First-principles data

| crystal | symmetry | case | functional | remark | result |
|---|---|---|---|---|---|
| Al3Ru2 | I4/mmm | vacancy-mediated iron diffusion, on the Ru sublattice, in a pair with one Ru vacancy | r2SCAN | - | Q_Bader(Fe), lowest-energy state -1.13 e; magnetic moment of Fe in the lowest-energy state 2.22 Bohr magnetons; defect relaxation volume in the ground state -1.8 Å^3; nearest iron-aluminum separation in the lowest-energy state 2.56 Å; nearest iron-ruthenium separation in the lowest-energy state 2.72 Å |
| an extra Fe atom in organosilicate glass (SiCOH) with CH2 as a quarter of its bridges | - | charge -1, mean over cells' lowest sites | r2SCAN | the glass is a bond-switching model | Fe Bader charge 0.51 e; total spin magnetic moment 3 Bohr magnetons |
| HfN | Fm-3m | diffusion of interstitial iron | r2SCAN | - | QTAIM (Bader) net atomic charge of Fe at the saddle point -0.34 e; magnetic moment of Fe at the transition state 0 Bohr magnetons; saddle-point relaxation volume 17.8 Å^3; minimum Fe-N distance at the transition state 1.88 Å; minimum Fe-Hf distance at the transition state 2.07 Å |